Simulation summary

When the (010) surface of α-PbF2 in Pnma (7.8 Å film) is calculated with HSE06, the calculated band gap is 5.68 eV. When bulk PbF2 (cubic, Fm-3m) is measured, the band gap is 5.0 eV.
When a neutral Co antisite on the Ni site (Co_Ni) in CoNi in R-3m (32-atom cell) is calculated with LDA, the density of states within about 0.4 eV of the Fermi level is 1.296 states/eV per atom, the spin polarisation near the Fermi level is -57.67 %, the net spin moment of the cell is 36.12 μB and the largest spin moment on one atom is 1.587 μB.
We ran PBEsol on Pb substituting for Mg (10-fold site) in Mg4AlSb in R-3m (1 in 16) and found that its lattice constant a is 4.701 Å, its lattice constant c is 23.82 Å, its mean distance from the doped site to its 10 nearest neighbours is 3.157 Å and its change in volume per atom is 1.343 %.
We ran PBE on the (001) CuAuSn surface in I4/mmm (19.4 Å film) and found that its surface energy is 0.65 J/m2.
We ran LDA on a 2D sheet of TiSnSe4 in P2/m (1 layer) and found that its formation energy is -0.63 eV/atom.
When the (001) surface of MnFe6 in C2/m (5.6 Å film) is calculated with PBE, the density of states within about 0.2 eV of the Fermi level is 1.722 states/eV per atom, the spin polarisation near the Fermi level is -21.48 % and the largest spin moment on one atom is 2.789 μB.
When a neutral S vacancy in Co3Sn2S2 in R-3m (28-atom cell, from the pure elements) is calculated with PBE, the formation energy is 2.30 eV.
When ordered Si0.5Sn0.375Ge0.125 in P-43m is calculated with PBE, the density of states within about 0.4 eV of the Fermi level is 0.038 states/eV per atom, the shear modulus (Hill average) is 39.91 GPa, the Young's modulus (Hill average) is 97.62 GPa, the highest zone-centre vibration of the computed cell is 347.5 cm⁻¹, the energy of mixing from SiSn and SiGe in the F-43m structure is 23.81 meV/atom and the Poisson's ratio (Hill average) is 0.223.